P solute atom at the [001] symmetric tilt Σ5 (310) grain boundary in face-centred cubic Rh (replacing Rh at the most compressed boundary site, coverage of one solute atom per 0.91 nm²) was studied in DFT-r2SCAN (remark: this method missed its lab check), where its E$_{seg}$ relative to a substitutional site in bulk Rh (negative if bound) equals -0.20 eV.